Calculated properties

crystal	symmetry	method	result
tetragonal Sc2Sr2O5	P4/mmm	SevenNet-l3i5+D3(BJ) (machine-learned potential)	Voigt–Reuss–Hill shear modulus 33.06 GPa; VRH Young's modulus 90.66 GPa; C11 162.8 GPa; C12 154.3 GPa; C13 66.28 GPa; C33 171.8 GPa
half-Heusler HfPtPb	F-43m	HSE	Voigt–Reuss–Hill shear modulus 65.00 GPa; VRH Young's modulus 169.5 GPa; C11 217.1 GPa; C12 107.4 GPa; C44 72.78 GPa; Hill-averaged Poisson ratio 0.304